Compound; Symmetry; Case; Theory; Remark; Result
monoclinic La6CN2O3; C2/m; -; SCAN+rVV10; doubtful: it includes the strain energy of another functional's geometry; E_f -2.26 eV/atom
monoclinic Rb2Te5; C2/m; neutral vacancy on the Rb sublattice (V_Rb), 28-atom cell, Rb-rich; rev-vdW-DF2; -; E_form 2.68 eV
L21 ScCu2Al; -; (110)-oriented surface, 6.5 Å film; LDA (VWN); -; calculated VBM–CBM gap 0.00 eV
cubic NiHg4; Im-3m; neutral Hg-on-Ni antisite defect (Hg_Ni), 25-atom cell; DFT (LDA); -; density of states within about 0.4 eV of the Fermi energy 0.302 states/eV per atom
CsCl-type LaTl; Pm-3m; (110) surface, 8.3 Å film; DFT (LDA); -; workfunction 3.54 eV
CaZnGe; P-62m; -; DFT-HSE06; -; density of states within about 0.2 eV of the Fermi energy 0.049 states/eV per atom
Cd3HgS2Se2; R3m; (11-20) surface, 10.5 Å film; DFT (LDA); -; VBM depth below vacuum 5.77 eV
monoclinic AsNbO4; P2_1; neutral As self-interstitial (As_i), 24-atom cell; DFT-HSE06; -; maximum host-atom displacement Δr_max 0.718 Å
orthorhombic Cs2K4IBr5; Cmmm; -; DFT-HSE06; -; θ_D from elastic constants 133.7 K
monoclinic BaAu2SnSe2S2; C2; -; DFT-r2SCAN; -; average electron effective mass 0.40 m_e
trigonal Na3Ba3PBi2; P31m; neutral vacancy on the Bi sublattice (V_Bi), 27-atom cell, from the pure elements; r2SCAN+rVV10; doubtful; E_form 3.81 eV
triclinic AgAuS2; P-1; Cu substituting for Ag (Cu_Ag), 1 in 9; PBEsol+D3; -; calculated HOMO-LUMO gap 0.000 eV